Calculated properties

## titanium monoselenide in Pnma
DFT (r2SCAN) results
DOS within ~0.2 eV of EF: 0.523 states/eV per atom

## TaNb4 in I4/m
LAK results
calculated band-gap energy: 0.0 eV

## Ta5BSn3 in P63/mcm, on the lattice of Zr5BSn3
DFT (r2SCAN) results
mean NN distance: 2.659 angstrom
d_avg (Ta site to first-shell neighbours): 2.779 angstrom

## BaLaFeNbO6 in I-4
DFT (PBEsol) results
formation energy per atom: -2.8 eV atom⁻¹